Calculated properties

We ran r2SCAN+rVV10 on a (1-11) slab of SiPF7 [#1] and found that its surface energy is 0.12 J/m². We ran r²SCAN on a (10-14) slab of Co2Al4O9 (cobalt aluminum oxide) [#165] (spin-restricted) and found that its surface energy is 2.59 J/m². When a (11-21) slab of Ga3O3N [#176] is calculated with r²SCAN, the surface energy is 1.24 J/m². When the (210) surface of orthorhombic ZnGeN2 [Pna21] is calculated with r2SCAN+rVV10 (remark: may be polar), the surface energy is 2.20 J/m². When the (011) surface of Zr9S2 [P21/c] is calculated with r²SCAN, the surface energy is 1.59 J/m². We ran r2SCAN+rVV10 on a (021) slab of SbClF6 [#12] and found that its surface energy is 0.17 J/m². We ran r²SCAN on a (10-1) slab of CuAsTeSe [#11] (remark: perhaps lowered by a distortion) and found that its surface energy is 0.16 J/m². We ran r2SCAN+rVV10 on a (01-15) slab of PbBi8Sb4As3 [#160] and found that its surface energy is 0.44 J/m². We ran r2SCAN+rVV10 on a (0001) slab of CdAs2Cl2 [#166] and found that its surface energy is 0.11 J/m². We ran r2SCAN+rVV10 on a (0001) slab of GaSCl [#156] (remark: may be polar) and found that its surface energy is 0.19 J/m². We ran r²SCAN on a (100) slab of Ca2CuZnAl2Sb2O12 [#86] and found that its surface energy is 1.56 J/m². When a (01-12) slab of Bi4CuRh4SnIr3Te3Se8 [#146] is calculated with r2SCAN+rVV10, the surface energy is 0.97 J/m². We ran r²SCAN on a (11-20) slab of ordered PbZr0.5Ti0.5O3 [#160] (remark: perhaps lowered by a distortion) and found that its surface energy is 1.07 J/m². We ran r²SCAN on a (107) slab of intermetallic Sr2CaGa8 [#71] and found that its surface energy is 0.85 J/m². We ran r2SCAN+rVV10 on a (121) slab of Sr4BiSbTe [#24] (remark: perhaps lowered by a distortion) and found that its surface energy is 0.71 J/m². When a (101) slab of ordered CsRb0.5K0.5HfMoN4 [#4] is calculated with r²SCAN, the surface energy is 1.14 J/m². We ran r²SCAN on a (001) slab of ordered W0.75Mo0.25AlB [#38] and found that its surface energy is 2.08 J/m². When a (103) slab of Cs4Ti3SiB4O16 [#121] is calculated with r²SCAN (remark: may be polar), the surface energy is 0.92 J/m². When a (01-18) slab of MoB2S4 [#160] is calculated with r2SCAN+rVV10 (remark: may be polar), the surface energy is 0.94 J/m². When a (100) slab of SnWO4 (tin tungstate) [#52] is calculated with r²SCAN, the surface energy is 0.37 J/m². When the (131) surface of BeIn2SnAs2P2 [Fmm2] is calculated with r²SCAN, the surface energy is 0.77 J/m². We ran r²SCAN on the (210) surface of Ca2Pb [Pnma] and found that its surface energy is 0.70 J/m². When a (011) slab of orthorhombic barium orthosilicate [#62] is calculated with r²SCAN, the surface energy is 0.84 J/m². We ran r²SCAN on a (011) slab of ordered HgAs1.5P0.5 [#7] and found that its surface energy is 0.26 J/m². We ran r²SCAN on the (100) surface of spinel MgRh2O4 [Fd-3m] (remark: may be polar) and found that its surface energy is 1.92 J/m². We ran r2SCAN+rVV10 on the (001) surface of CsHg2Cl5 [P21/m] and found that its surface energy is 0.17 J/m². We ran r²SCAN on a (211) slab of intermetallic Y2NiRh [#225] (spin-restricted) and found that its surface energy is 1.28 J/m². We ran r²SCAN on a (12-32) slab of BeGaBO4 [#148] and found that its surface energy is 1.16 J/m². We ran r2SCAN+rVV10 on a (001) slab of BaZn2Sb2 (barium zinc antimonide) [#62] and found that its surface energy is 0.66 J/m². When a (100) slab of TlSc3Te5 (thallium scandium telluride) [#12] is calculated with r²SCAN, the surface energy is 0.26 J/m². We ran r²SCAN on a (101) slab of intermetallic Li3NiIr5Zn [#8] (spin-restricted) and found that its surface energy is 1.93 J/m². When a (110) slab of Ba2PbTiO6 (barium lead titanium oxide) [#26] is calculated with r²SCAN, the surface energy is 1.04 J/m².